DFT results

HSE06 hybrid DFT run on La4Al2O9 [No. 14] finished: calculated smallest valence-to-conduction band separation at the same k-point = 5.77 eV, calculated Eg (with SOC) = 5.74 eV, theoretical density = 5.30 g/cm³, energy above the convex hull of competing phases = -7 meV/atom
HSE06 hybrid DFT run on hexagonal Bi2Ge2Te5 [No. 164] finished: calculated smallest valence-to-conduction band separation at the same k-point = 0.91 eV, calculated Eg (with SOC) = 0.00 eV
HSE06 hybrid DFT run on MnGeF8 [No. 12] finished: calculated smallest valence-to-conduction band separation at the same k-point = 3.80 eV, calculated Eg (with SOC) = 3.80 eV
HSE06 hybrid DFT run on bixbyite gallium sesquioxide finished: calculated smallest valence-to-conduction band separation at the same k-point = 4.45 eV, theoretical density = 6.27 g/cm³, energy above the convex hull of competing phases = 40 meV/atom; vs experiment: Ga2O3 (hexagonal): density 6440 kg/m³; Ga2O3 (β, C2/m): smallest direct gap 4.9 eV (ARPES)
HSE06 hybrid DFT run on Lu3TaO7 [No. 2] finished: calculated smallest valence-to-conduction band separation at the same k-point = 4.86 eV
r²SCAN0 run on SrCaO2 [No. 123] finished: calculated smallest valence-to-conduction band separation at the same k-point = 6.02 eV, theoretical density = 4.30 g/cm³, energy above the convex hull of competing phases = 55 meV/atom
HSE06 hybrid DFT run on AgGaTe2 [I-42d] finished: calculated smallest valence-to-conduction band separation at the same k-point = 1.25 eV; vs experiment: band gap 1.32 eV (chalcopyrite, 298 K, direct)
HSE06 hybrid DFT run on LaAuO2 [R-3m] finished: calculated smallest valence-to-conduction band separation at the same k-point = 3.82 eV
HSE06 hybrid DFT run on Ga5Al4SbAs8 [No. 44] finished: calculated smallest valence-to-conduction band separation at the same k-point = 1.24 eV, theoretical density = 4.61 g/cm³
HSE06 hybrid DFT run on dirubidium peroxide (Rb2O2) [No. 189] finished: calculated smallest valence-to-conduction band separation at the same k-point = 3.75 eV, calculated Eg (with SOC) = 3.73 eV
HSE06 hybrid DFT run on Mg4GeBiI [No. 164] finished: calculated smallest valence-to-conduction band separation at the same k-point = 1.54 eV
HSE06 hybrid DFT run on strontium dioxide (SrO2) [No. 15] finished: calculated smallest valence-to-conduction band separation at the same k-point = 5.50 eV